{"compound": "rock-salt magnesia", "system": "Ga_Mg defect, charge 0, spin 1/2, about Oh symmetry, nucleus: Mg with 6 O at 2.10 to 2.11 Å, 2.99 Å from the atom with the most spin, mean of 12 alike", "method": "hybrid DFT (HSE06)", "remark": "this charge is never the stable one", "e²qQ/h for ²⁵Mg [MHz]": 0.98, "quadrupole asymmetry parameter": 0.25, "Voronoi atomic spin population ρ [electrons]": 0.001}